Compound  Space group  Method  Result
Co₃₀Tm₆P₁₉  No. 174  r2SCAN  mean Bader charge (Tm) 1.66 e; mean Bader charge (Co) 0.10 e; mean Bader charge (P) -0.68 e
Pd₃RuSc₄  No. 123  r2SCAN  states at the Fermi level 0.46 per eV per atom
V₄O₃F₉  No. 1  r2SCAN+U  electron mass (at 2° from a) 4.0 m_e
ThCu₂Ba₂S₅  No. 12  r2SCAN  field gradient Vzz (Ba) 5.07 ×10²¹ V/m²; field gradient's asymmetry (Ba) 0.83; quadrupole coupling size (Ba) 28.9 MHz; highest NQR line (Ba) 16.1 MHz; field gradient Vzz (Cu) 1.55 ×10²¹ V/m²; field gradient's asymmetry (Cu) 0.54
K2SrSnCl6  R3  r2SCAN+rVV10  computed band gap 4.05 eV
Ga₂Pt₅  No. 62  r2SCAN  plasma frequency 2.11 eV; rms Fermi velocity 2.44 ×10⁵ m/s; resistivity times mean free path 30.3 ×10⁻¹⁶ Ω m²; lowest plasma frequency 1.92 eV; highest plasma frequency 2.22 eV; resistivity times mean free path along best axis 25.6 ×10⁻¹⁶ Ω m²
Ba₅Sb₂OS  No. 123  r2SCAN with spin–orbit coupling  valence spin splitting 0.00 meV; valence spin splitting coefficient α 0.00 eV Å; conduction spin splitting 0.00 meV; conduction spin splitting coefficient α 0.00 eV Å
Sr2Sn2N  P21/m  r2SCAN+rVV10  bulk modulus 45 GPa
ScPbCsI₆  No. 149  r2SCAN+rVV10  hole mass (in the ab plane) 5.2 m_e; hole mass (along c) 14 m_e
LaCu6  P21/c  r2SCAN  reflectance (450 nm) 54 %; reflectance (550 nm) 58 %; reflectance (633 nm) 61 %; reflectance (650 nm) 62 %
GaInRh₂Ba  No. 129  r2SCAN  field gradient Vzz (Ba) -0.06 ×10²¹ V/m²; field gradient's asymmetry (Ba) 0.00; quadrupole coupling size (Ba) 0.358 MHz; highest NQR line (Ba) 0.179 MHz; field gradient Vzz (In) -0.52 ×10²¹ V/m²; field gradient's asymmetry (In) 0.00
MgTa2Pd9  I4/mmm  r2SCAN  colour CIELAB (L*) 81; colour CIELAB (a*) -2; colour CIELAB (b*) 1; colour CIELAB (C*) 2